First-principles data

ZrHf3N3 (I-43m, #217)
functional: r²SCAN
remark: metallic, and in good metals electrons carry most of the heat
bulk/shear modulus ratio: 1.94
longitudinal speed of sound: 5.62 km/s
sound velocity v_T (shear mode): 3.10 km/s
v_m: 3.46 km/s
Debye temperature T_D: 433 K
minimum phonon thermal conductivity: 1.2 W/(m·K)

AgRbI3 (Cmc21, #36)
functional: r2SCAN+rVV10
mean Rb Bader volume: 29.9 Å³
mean Ag Bader volume: 25.2 Å³
mean I Bader volume: 49.2 Å³